Calculations on Hf$_{3}$GeO$_{8}$ [C2/m, #12] with r²SCAN yield a theoretical density of 8.694 g/cm3, a ⟨d$_{NN}$⟩ of 1.975 Å, a cell parameter a of 9.393 Å, a b-axis lattice constant of 6.298 Å, a c-axis length of 4.753 Å and a ∠(a, c) of the conventional cell of 90.19 deg.